Simulation summary

## fluorinated β-Ga2O3(010), with 11.6 F per nm², reaction Ga* + 3 F* + 2 pyridine(g) → Ga vacancy + GaF3(py)2(g) (py = pyridine) at a top Ga atom (originally bonded to 3 F and 2 O), 1.37 nm² cell
r²SCAN+rVV10 results
remark: not checked against measurements; the surface is metastable, as it has a lower form
overall reaction energy per atom removed: 2.17 eV